First-principles data

We ran derived from perturbation theory for the dielectric response (r²SCAN) on LuSeF [Pmmn] and found that its difference between the two highest principal refractive indices is 0.266.